DFT results

| crystal | symmetry | method | result |
|---|---|---|---|
| C₂₀H₁₅Br₂NO | P-1 | r2SCAN+rVV10 | hole effective mass at 14° from [110] 14 m₀; hole effective mass at 17° from [1−10] 15 m₀ |
| C₃H₉AlCl₂OSi | P2₁/c | r2SCAN+rVV10 | a-axis hole effective mass 3.2 m₀; hole effective mass along the b axis 38 m₀ |